formula  symmetry  theory  ΔE$_{f}$ [eV/atom]
orthorhombic RuW$_{3}$CN$_{3}$  Amm2  r2SCAN meta-GGA  -0.05
Mg2Zr2Hg  I4/mmm  r2SCAN meta-GGA  -0.08